First-principles data

Formula	System	Method	Remark	⁶⁷Zn quadrupolar coupling constant C_Q [MHz]	η_Q
amorphous InGaZnO4 of low density (4.75 g/cm³)	Zn atom (bonded to 3 O and 1 H; to 4 O without the defect; 1.63 Å from the defect) at an O vacancy holding one H (charge -1; as H on metal; the missing O was bonded to 1 In, 1 Ga and 1 Zn; nearest metals Zn at 1.6 Å, Ga at 2.0 Å, In at 2.5 Å, Ga at 3.2 Å and Zn at 3.7 Å)	r2SCAN meta-GGA	such values missed their lab check; a learned potential made the glass; metals trap two of the electrons, and in HSE06 such forms are almost never as stable as charge +1	-19.7	0.55